Simulation summary

1. amorphous mixed oxide of indium, gallium and zinc in the atomic proportions 1:1:4, O atom (bonded to 4 Zn; 3.17 Å from the defect) at an O vacancy with one H 2.1 Å away (charge -1; as H on metal; the missing O was bonded to 1 Ga and 2 Zn; the metals nearest to the vacant site are Ga at 1.5 Å, Zn at 1.6 Å, Zn at 1.9 Å, Ga at 3.3 Å and Zn at 3.4 Å): r2SCAN (remark: not checked against measurements; a learned potential made the glass; it may ionize in a larger cell; metals trap two of the electrons, and in HSE06 such forms are almost never as stable as charge +1; without the cell's charged background, about 0.2 eV higher per unit of positive charge; with the core hole its sign may differ) initial-state O 1s binding-energy shift (relative to its element's mean in the defect-free film) -0.28 eV, initial-state O 1s binding-energy shift (relative to the same atom without the defect) 0.05 eV
2. amorphous InGaZnO4 (cooled at 3 K/ps), O atom (bonded to 1 In, 1 Ga and 1 Zn; 2.68 Å from the defect) at interstitial H (charge +1; as a hydroxyl; nearest metals Ga at 2.2 Å, Zn at 2.4 Å, Zn at 2.4 Å, Zn at 2.5 Å and In at 2.7 Å): r2SCAN (remark: not checked against measurements; a learned potential made the glass; without the cell's charged background, about 0.2 eV higher per unit of positive charge; with the core hole its sign may differ) initial-state O 1s binding-energy shift (relative to its element's mean in the defect-free film) -0.22 eV, initial-state O 1s binding-energy shift (relative to the same atom without the defect) 0.07 eV